Calculated properties

[r2SCAN on r2SCAN+rVV10 geometries] amorphous HfO₂ with a surface fluorine density of 6.7 nm⁻², O atom (bonded to H and C, and to Hf of the surface; donating an H bond to F) of intact adsorbed MeOH, surface coverage 0.84 nm⁻² (remark: one small patch, and a learned potential made the glass; the surface is metastable, as it has a lower form; a bond of the surface opens): ground-state QTAIM charge of O = -1.26 e, Bader charge on core-ionised O, counting the hole's positive charge = -0.75 e, Bader electrons gained by the adsorbate upon core-hole creation (overestimates the charge transfer) = 0.17